Simulation summary

LDA run on B2NP (11-20) surface (R3m), t_film = 7.2 Å (remark: doubtful: it includes the strain energy of another functional's geometry) finished: surface energy per unit area = 0.90 J/m2
PET-MAD-S 1.6 (machine-learned potential) run on N4Nb2TaZr (11-20) surface (P3m1), t_film = 7.5 Å finished: surface energy per unit area = 2.63 J/m2
rVV10 run on rock-salt TiN (Fm-3m), (110) surface, 6.0 Å film (remark: doubtful: it includes the strain energy of another functional's geometry) finished: surface energy per unit area = 2.99 J/m2
GGA-PBE run on Pb4Pt (101) surface (P4/nbm), t_film = 4.4 Å (remark: doubtful: it includes the strain energy of another functional's geometry) finished: surface energy per unit area = 0.35 J/m2
rigid-ion Morse (force field) run on zirconium titanate (100) surface (C2/m), t_film = 6.1 Å finished: surface energy per unit area = 1.07 J/m2
r²SCAN+rVV10 run on As2NiTe2Zn (100) surface (Pmn2_1), t_film = 8.7 Å (remark: doubtful: it includes the strain energy of another functional's geometry) finished: surface energy per unit area = 0.33 J/m2
PW91 run on anatase-type zirconia (001) surface (I4_1/amd), t_film = 13.5 Å (remark: doubtful: it includes the strain energy of another functional's geometry) finished: surface energy per unit area = 1.09 J/m2 [measured: ZrO2 (amorphous): mean surface energy = 0.7 J/m² (surface enthalpy, derived from experimental data)]
CHGNet 0.3.0 (machine-learned potential) run on B2FeNi (010) surface (Amm2), t_film = 5.8 Å finished: surface energy per unit area = 1.57 J/m2
GGA-PBEsol run on WC-type niobium nitride (11-20) surface, t_film = 8.8 Å finished: surface energy per unit area = 3.22 J/m2
GGA-PBEsol run on rock salt indium nitride (001) surface (Fm-3m), t_film = 11.6 Å finished: surface energy per unit area = 0.93 J/m2
MACE-MPA-0 (machine-learned potential) run on GeSiTi2 (010) surface (C2/m), t_film = 7.3 Å (remark: doubtful) finished: surface energy per unit area = 1.70 J/m2
AM05 run on HfNTi (100) surface (Pmn2_1), t_film = 4.7 Å (remark: doubtful: it includes the strain energy of another functional's geometry) finished: surface energy per unit area = 2.74 J/m2
MACE-MPA-0 (machine-learned potential) run on Ni2Se2Tl (101) surface (I4/mmm), t_film = 3.7 Å finished: surface energy per unit area = 0.34 J/m2
r²SCAN run on rutile MgF2 (P42/mnm), (101) surface, 7.7 Å film finished: surface energy per unit area = 0.92 J/m2
r²SCAN run on As4Ru (010) surface (P2_1/c), t_film = 7.6 Å finished: surface energy per unit area = 1.29 J/m2
PW91 run on C40 tungsten disilicide (0001) surface, t_film = 13.3 Å (remark: doubtful: it includes the strain energy of another functional's geometry) finished: surface energy per unit area = 1.83 J/m2